First-principles data

r2SCAN+rVV10 run on F substituting for Te in free-standing monolayer 2H-WTe₂ (remark: such values missed their lab check) finished: double acceptor level (2-/-) above E_v = 1.75 eV, double acceptor level (2-/-) below E_c = -0.58 eV, defect level ε(-1/-2) with respect to the vacuum level = -3.13 eV
r2SCAN run on α-Ge, interstitial C, in its lowest form at each charge (remark: the spin is unsure) finished: donor level (0/+) above E_v = 0.13 eV, d(E_T − E_V)/dp, +1/0 level = -9 meV/GPa, linear pressure coefficient of E_CBM − ε(+1/0) = 55 meV/GPa
r2SCAN run on diamond cubic Si (Fd3̄m), Sn-Pt pair (Sn_Si–Pt_Si), net spin 0 μB at charge +2 and 1 μB at charge +1 (remark: one charge would lose its carrier to a band; this method missed its lab check) finished: double donor level (+/2+) above E_v = -0.06 eV, double donor level (+/2+) below E_c = 0.84 eV
r2SCAN with HSE06 band edges run on 4H-SiC (P63mc), Cd on Si's site, on the 2b site with 4 C neighbours at a mean 1.89 Å (remark: the host's gap may be too narrow) finished: acceptor level (-/0) above E_v = 1.18 eV, acceptor level (-/0) below E_c = 1.95 eV, double acceptor level (2-/-) above E_v = 1.63 eV, double acceptor level (2-/-) below E_c = 1.50 eV
DD-RSH-CAM run on ferroelectric LiNbO₃ (R3c), Zr-on-Li substitution (remark: less sure for a partly filled d or f shell) finished: triple donor level (2+/3+) above E_v = 5.00 eV, triple donor level (2+/3+) below E_c = 1.29 eV
G0W0 from r2SCAN + r2SCAN relaxation energies run on t-HfO₂, interstitial Mo (remark: a lower state may be missing; less sure for a partly filled d or f shell; an unsure finite-size correction; the host's gap may be too narrow; not converged with the cell's size; not checked against measurements) finished: transition level (3+/4+) above E_v = 2.79 eV, triple donor level (2+/3+) above E_v = 3.05 eV
HSE06 run on Ga1 In1 O4 Zn1 (P2/m), vacancy-N pair (V_O–N_O), with its cations ordered, in its lowest form at each charge (remark: its two charges lie on unlike sites or axes; not checked against measurements) finished: transition level (-/+) above E_v = 2.89 eV, d(E_T − E_V)/dp, +1/-1 level = -20 meV/GPa, linear pressure coefficient of E_CBM − ε(+1/-1) = 43 meV/GPa
r2SCAN with HSE06 band edges run on Al7 N8 Sc1 (Cm), Sn-on-Al substitution, an ordered alloy, on the 2a site with 4 N neighbours at a mean 1.91 Å (remark: a charge may not be stable; the host's gap may be too narrow; this method missed its lab check) finished: donor level (0/+) above E_v = 4.16 eV, donor level (0/+) below E_c = 1.19 eV, acceptor level (-/0) above E_v = 4.21 eV, acceptor level (-/0) below E_c = 1.13 eV, double acceptor level (2-/-) above E_v = 5.20 eV, double acceptor level (2-/-) below E_c = 0.14 eV
HSE06 run on tungstenite (WS₂) (P6₃/mmc), interstitial Ni (remark: a lower state may be missing; less sure for a partly filled d or f shell; this method missed its lab check) finished: donor level (0/+) above E_v = 0.41 eV, donor level (0/+) below E_c = 1.18 eV
HSE06 run on α-Si₃N₄, interstitial Au (remark: a lower state may be missing; spin-orbit coupling matters here, and is left out; less sure for a partly filled d or f shell; the carriers may be the host's own; a charge may not be stable; the host's gap may be too narrow; this method missed its lab check) finished: transition level (3-/-) above E_v = 5.81 eV, transition level (3-/-) below E_c = 0.32 eV
DD-PBE0 on r2SCAN geometries run on amorphous SiO₂ with one added Sc atom, mean over cells' lowest sites (remark: not checked against measurements; a learned potential made the glass) finished: triple donor level (2+/3+) above E_v = 4.20 eV, double donor level (+/2+) above E_v = 5.22 eV, donor level (0/+) above E_v = 7.36 eV
HSE06 run on alpha-quartz SiO2 (P3221), interstitial Cu, net spin 1 μB at charge 0 and 0 μB at charge -1, in a metastable form at charge -1 (remark: one charge is never the lowest (negative U)) finished: acceptor level (-/0) above E_v = 5.80 eV, acceptor level (-/0) below E_c = 2.02 eV